Computed values

fluorite titania (#225) | GGA-PBE | Poisson's ratio (Hill average): 0.385 [measured: TiO2 (rutile, P42/mnm): Poisson's ratio = 0.28]
MoN (molybdenum mononitride) (#194), -1% (0001) biaxial strain | rSCAN | density of states at the Fermi level: 0.332 states/eV per atom
Si (silicon) (#206), under 4.5 GPa | EDIP (force field) | lowest optical phonon at the zone centre (negative if imaginary): 83.05 cm⁻¹
RbCl (rubidium chloride) (#194) | GW (G0W0 from PBE) | computed smallest direct gap: 7.516 eV [measured: RbCl (NaCl structure, Fm-3m): band gap = 8.35 eV]